First-principles data

[r²SCAN+rVV10] a single V adatom on bare InP(110) (remark: functionals disagree on its spin): shortest distance to an P atom at the transition state of the lowest-barrier hop = 2.47 Å, Δz from the clean surface's topmost atom, at the saddle point of the hop with the lowest activation energy = 0.00 Å, Bader partial charge at the lowest-barrier hop's transition state = 1.00 e, Hirshfeld spin moment (absolute value) of the diffusing adatom at the top of the lowest hopping barrier = 2.83 μB